Neutral antisite titanium on the molybdenum sublattice (Ti_Mo) in C4 Mo1 Si2 Ti5 in P3m1, #156 (vs. pure elements, 48 atoms/cell) was studied in HSE06 hybrid DFT (remark: doubtful: it includes the strain energy of another functional's geometry), where its energy of formation equals -1.34 eV.
Neutral antisite sulfur on the lead sublattice (S_Pb) (site 3 of 4) in Pb4 S7 Sn3 in Imm2, #44 (vs. pure elements, 28 atoms/cell) was studied in r2SCAN+rVV10, where its energy of formation equals 2.81 eV.
Within rev-vdW-DF2, a neutral Cu vacancy in MgSc4PtCu2 in R-3m (32-atom cell, from the pure elements) (remark: doubtful: it includes the strain energy of another functional's geometry) is found to have an energy of formation of 1.37 eV.
A neutral vacant palladium site (Va_Pd) in Cu1 In4 Pd1 in I422, #97 (vs. pure elements, 24 atoms/cell) was studied in r2SCAN meta-GGA, where its energy of formation equals 1.59 eV.
Within TPSS, a neutral Al-on-Ga antisite (next to 1 As and 3 P) in Ga3Al4P6As in R3m (42-atom cell, from the pure elements) (remark: doubtful: it includes the strain energy of another functional's geometry) is found to have an energy of formation of -0.42 eV.
A neutral Ga-on-P antisite (site 2 of 2) in Ga2NP in Cm (32-atom cell, from the pure elements) was studied in SCAN+rVV10 (remark: doubtful: it includes the strain energy of another functional's geometry), where its energy of formation equals 2.33 eV.
A neutral Ca interstitial in Ca3Cu2O4Br2 in I4/mmm (33-atom cell, from the pure elements) was studied in r2SCAN meta-GGA (remark: doubtful: it includes the strain energy of another functional's geometry), where its energy of formation equals 0.03 eV.
Neutral antisite selenium on the sulfur sublattice (Se_S) (site 1 of 3) in Hg2 S3 Se2 Zn3 in R3m, #160 (vs. pure elements, 40 atoms/cell) was studied in DFT (PBEsol), where its energy of formation equals 0.14 eV.